{"compound": "thermal ALD of NiAl on Al-terminated NiAl(100) from Ni(EtCp)2, then Al(CH3CH(CH2)CH3)3", "system": "doses: 10 Pa for 2 s then 100 Pa for 10 s, with 5 s purges", "method": "a mean-field microkinetic model on optB88-vdW//rev-vdW-DF2 (worse than guessing on published processes)", "remark": "this model missed its lab check; the model has no sink for the precursor's carbon, so any that stays limits growth; no growth of NiAl; that may be false, as this functional puts deposition too far uphill; the co-reactant alone keeps depositing its own metal", "net GPC (Al, 100 °C) [atoms/nm²]": 0.00, "net GPC (Ni, 100 °C) [atoms/nm²]": 0.00}
{"compound": "thermal ALD of CuAl2 on Al/Cu-terminated θ-CuAl2(101) from Cu(hfac)2, then AlH(CH3)2", "system": "doses: 10 Pa for 2 s then 100 Pa for 10 s, with 5 s purges, hfac: hexafluoroacetylacetonate", "method": "a mean-field microkinetic model on rev-vdW-DF2 (worse than guessing on published processes)", "remark": "this model missed its lab check; the precursor already loosens a ligand as it lands; the model has no sink for the precursor's carbon, so any that stays limits growth; saturation is unsure, as dense layers rebuild the surface; the cycles deposit an excess of the co-reactant's metal, with solid Al2O3 favoured; the co-reactant alone keeps depositing its own metal; not yet steady", "net GPC (Al, 400 °C) [atoms/nm²]": 540000, "net GPC (Cu, 400 °C) [atoms/nm²]": 0.0060}
{"compound": "thermal ALD of CuAl on Al/Cu-terminated η2-CuAl(001) (axes b < c < a) from [CuI]3, then AlI3, then H2", "system": "doses: 10 Pa for 2 s then 100 Pa for 10 s then 100 Pa for 10 s, with 5 s purges", "method": "a mean-field microkinetic model on RPBE//rev-vdW-DF2 (worse than guessing on published processes)", "remark": "this model missed its lab check; growth may be false or begin too cold, as the functionals may put it too far downhill; growth from the precursor alone may be false; no growth of CuAl", "net GPC (Al, 100 °C) [atoms/nm²]": 0.00, "net GPC (Cu, 100 °C) [atoms/nm²]": 0.00, "net GPC (Al, 200 °C) [atoms/nm²]": 0.00, "net GPC (Cu, 200 °C) [atoms/nm²]": 0.061}
{"compound": "thermal ALD of Ni2Al3 on Al-terminated Ni2Al3(10-11) from Ni(iPr-dad)2, then Al(CH3CH(CH2)CH3)3", "system": "doses: 10 Pa for 2 s then 100 Pa for 10 s, with 5 s purges, iPr-dad: 1,4-diisopropyl-1,4-diazabutadiene", "method": "a mean-field microkinetic model on r2SCAN+rVV10//rev-vdW-DF2 (worse than guessing on published processes)", "remark": "this model missed its lab check; the precursor already loosens a ligand as it lands; the model has no sink for the precursor's carbon, so any that stays limits growth; no growth of Ni2Al3, with solid AlN favoured; that may be false, as this functional puts deposition too far uphill; the co-reactant alone keeps depositing its own metal", "net GPC (Al, 100 °C) [atoms/nm²]": 0.012, "net GPC (Ni, 100 °C) [atoms/nm²]": 0.00}